* Tl2Ba2CaCu2O8 (I4/mmm): PBE+D3 magnetization M 0.0 Bohr magnetons per atom